DFT results

crystal; space group; functional; theoretical bandgap energy [eV]; observed
PuNa2CsI6; R3, no. 146; HSE06; 2.83; -
Y3Fe5O12; Ia-3d; HSE06; 3.24; band gap 2.8 eV